Computed values

InGaZnO4 with an amorphous structure, O atom (bonded to 1 In and 2 Ga; 1.95 Å from the defect) at interstitial H (charge -1; as a hydroxyl; nearest metals Zn at 2.4 Å, Zn at 2.5 Å, Ga at 2.5 Å, Ga at 2.5 Å and In at 2.8 Å) | r2SCAN meta-GGA (remark: not checked against measurements; a learned potential made the glass; metals trap two of the electrons, and in HSE06 such forms are almost never as stable as charge +1; without the cell's charged background, about 0.2 eV higher per unit of positive charge; with the core hole its sign may differ) | O 1s binding energy shift in the initial-state approximation, relative to the O mean in the pristine film: 0.26 eV | O 1s binding energy shift without final-state effects, relative to the same atom in the absence of the defect: 0.13 eV